Compound	Space group	System	Theory	Sulfur adsorption energy calculated with the HSE06 hybrid functional [eV]
Cu31Ag9	P1	(001) surface	the study of adsorption in HSE06 (starting from r2SCAN's structures)	-1.10
β1-AlCu$_3$(110)	-	-	the study of adsorption in HSE06 (starting from r2SCAN's structures)	-1.496